Simulation summary

* Cr1 Mn1 Rh2 [P4/mmm, no. 123]: DFT-r2SCAN ρ × λ (worst axis) 7.01 ×10⁻¹⁶ Ω m², spin polarisation of the current 1 %
* Sr6Au2P [Pnnm]: DFT-r2SCAN Sr 4d PDOS at EF (states/eV/Sr atom) 0.54, Au 5d PDOS at EF (states/eV/Au atom) 0.018, P 3p PDOS at EF (states/eV/P atom) 0.31
* Ga2SnTe4 [Cccm]: r²SCAN+rVV10 shifted to the HSE06 gap calculated absorption threshold measured from the band-gap energy 0.13 eV, lowest photon energy with direct absorption coefficient α_dir ≥ 10 μm⁻¹ 1.71 eV, direct absorption coefficient at 589 nm 19 per μm, ideal solar cell efficiency for a 0.5 μm thick absorber with direct absorption only 28.3 %
* Al1 Ga1 La1 Pt2 [P4/nmm, no. 129]: DFT-r2SCAN DOS at the Fermi level 0.62 per eV per atom
* In2 S1 Sc2 [R-3m, no. 166]: DFT-r2SCAN DOS at the Fermi level 0.56 per eV per atom
* Ni1 Pt1 Sb2 Sc2 [Pm, no. 6]: DFT-HSE06 calculated smallest direct gap 0.54 eV, calculated band gap with SOC 0.21 eV, calculated SOC-corrected minimum direct gap 0.42 eV
* Au4 Bi3 Sb1 [Pm-3m, no. 221]: r²SCAN+rVV10 total DOS at the Fermi energy calculated with SOC 0.48 per eV per atom
* Sc1 Ti1 Zr4 [P-1, no. 2]: DFT-r2SCAN Sc 3d PDOS per atom integrated over occupied states 1.8, centre of gravity of the occupied Sc 3d states with respect to the Fermi energy -1.07 eV, Zr 4d PDOS per atom integrated over occupied states 3.2, centre of gravity of the occupied Zr 4d states with respect to the Fermi energy -1.34 eV, Ti 3d PDOS per atom integrated over occupied states 2.8, centre of gravity of the occupied Ti 3d states with respect to the Fermi energy -1.16 eV